Computed values

compound, system, functional, remark, elevation of Cl relative to its starting height at an elapsed time of 10.37 fs [Å], elevation of Cl relative to its starting height at an elapsed time of 22.63 fs [Å], elevation of Cl relative to its starting height at an elapsed time of 36.84 fs [Å], elevation of Cl relative to its starting height at an elapsed time of 50.3 fs [Å], elevation of Cl relative to its starting height at an elapsed time of 67.14 fs [Å]
"initially bare cubic TaN(100), then modified (added Cl: 1.3 per nm²)", "recoil ejection of Cl from the surface, single recoil event of 4.672 eV, outermost Cl knocked outward at 0° to the surface normal, 1 Cl-Ta bond to the substrate, 0.77 nm² supercell at 0 K", r2SCAN molecular dynamics, the fragment may still share charge with the slab where its flight was stopped, 0.51, 1.04, 1.57, 2.02, 2.53